compound  space group  system  theory  average nearest-neighbor distance [Å]  height difference between the highest and lowest nuclei in the film [Å]  shortest interatomic distance [Å]
(1 1 0)-oriented orthorhombic NbTiSi₄ surface  F222, no. 22  film thickness 4.1 Å  DFT (PBEsol)  2.489  2.277  2.447
MoAg  P21/m  (010) surface, 10.2 Å film  DFT (PBEsol)  2.541  8.440  2.340
cuprite (Cu₂O)  -  (1 1 1) facet, film thickness 9.9 Å  DFT (PBE)  1.869  8.876  1.842
(1 0 0)-oriented monoclinic NbAs₂ surface  C2/m, no. 12  film thickness 16.2 Å  DFT-LDA  2.587  14.46  2.454
(1 1 1)-oriented L12 FeNi₃ surface  -  film thickness 8.1 Å  DFT (PBEsol)  2.418  5.984  2.396
(1 1 0)-oriented double perovskite MoZnBa₂O₆ surface  -  film thickness 8.7 Å  DFT (PBE)  2.108  8.379  1.777
baddeleyite (ZrO₂)  -  (0 0 1) facet, film thickness 10.4 Å  DFT (PBEsol)  2.019  9.968  1.966
(1 0 0)-oriented tetragonal SnCO₄ surface  I4̄, no. 82  film thickness 4.8 Å  DFT (PBE)  1.506  3.592  1.360